Computed values

Task: estimate the ωB97M-V/SMD//B3LYP-D4 with no outer waters result for aqueous [WOF4(OH)]²⁻ (octahedral, doublet).
Answer: lowest Wiberg bond order from W to F 0.42, highest Wiberg bond order from W to F 0.53, Wiberg bond order from W to oxo 1.67 and Wiberg bond order from W to hydroxide 0.67